DFT results

formula; symmetry; method; mean formation energy of a set of vacancies [eV]
BeHoGe; P6_3/mmc; r2SCAN; 2.46
Zr2TcAl3; P63/mmc; r2SCAN; 2.56
PaNi5; F-43m; r2SCAN; 1.38
PtBaSi; P2_13; r2SCAN; 2.20
Al3VZr2; Cmcm; r2SCAN; 2.69
Th8GeSi7; Cm; r2SCAN; 2.01
Ba3Rh4Zn4; I-43m; r2SCAN; 1.60
Y3CaGe3; R3c; r2SCAN; 1.76
D022 Ni3Ta; -; r2SCAN; 1.86
Zr3Ca2Ge4; P4_12_12; PBEsol; 1.96
Al3CuSc2; R-3m; r2SCAN; 1.74
Ga4Co2Fe; I4/mmm; r2SCAN; 0.40
ScFe2; Fd-3m; r2SCAN; 2.57
Cu3Sc; Pmmn; r2SCAN; 1.01
Ta3NbSi2; Cmmm; r2SCAN; 2.78
VHf2Si2; P4/mbm; r2SCAN; 2.69